First-principles data

Compound & System & Theory & Remark & Result \\
\hline
InGaZnO$_4$ with an amorphous structure & Zn atom (with a share of the trapped electrons; neighbours O at 1.97, 2.04 and 2.05 Å; nearest metal Ga at 2.50 Å; 4.31 Å from the defect) at interstitial H (charge -1; as a hydroxyl; nearest metals Ga at 2.2 Å, Zn at 2.3 Å, Ga at 2.7 Å, Ga at 2.7 Å and In at 3.0 Å) & r2SCAN meta-GGA & such values missed their lab check; a learned potential made the glass; metals trap two of the electrons, and in HSE06 such forms are almost never as stable as charge +1 & ⁶⁷Zn C_Q -17.8 MHz; EFG tensor asymmetry 0.45 \\
In-Ga-Zn oxide (amorphous, 3:1:2 metal atomic ratio) & Zn atom (bonded to 5 O at 2.01 to 2.31 Å), melt-quench model no. 2, without defects & r2SCAN meta-GGA & such values missed their lab check; a learned potential made the glass & ⁶⁷Zn C_Q 22.2 MHz; EFG tensor asymmetry 0.46 \\
amorphous In-Zn oxide (In:Zn = 1:3) & Zn atom (bonded to 4 O at 1.95 to 2.14 Å), defect-free, quenched sample 1 & LAK on r²SCAN geometries & such values missed their lab check; a learned potential made the glass & ⁶⁷Zn C_Q 21.3 MHz \\
In-Ga-Zn oxide (amorphous, 1:1:4 metal atomic ratio) & Zn atom (bonded to 3 O and 1 H; to 4 O without the defect; 1.73 Å from the defect) at an O vacancy holding one H (charge +1; as H on metal; the missing O was bonded to 4 Zn; nearest metals Zn at 2.1 Å, Zn at 2.3 Å, Zn at 2.4 Å, Zn at 2.6 Å and Zn at 3.3 Å) & HSE06 on r²SCAN geometries & such values missed their lab check; a learned potential made the glass; includes a lasting rearrangement of the glass & ⁶⁷Zn C_Q -18.2 MHz \\
In-Ga-Zn oxide (amorphous, 1:1:2 metal atomic ratio) & Zn atom (bonded to 4 O at 1.92 to 2.01 Å), melt-quench model no. 1, without defects & LAK on r²SCAN geometries & such values missed their lab check; a learned potential made the glass & ⁶⁷Zn C_Q 20.8 MHz \\
amorphous In-Zn-O with In:Zn = 1:1 & Zn atom (bonded to 5 O; 2.11 Å from the defect) at an O vacancy (charge +2; the missing O was bonded to 3 In and 1 Zn; nearest metals Zn at 2.1 Å, In at 2.2 Å, In at 2.5 Å, In at 2.7 Å and Zn at 3.4 Å) & LAK on r²SCAN geometries & such values missed their lab check; a learned potential made the glass & ⁶⁷Zn C_Q -21.6 MHz \\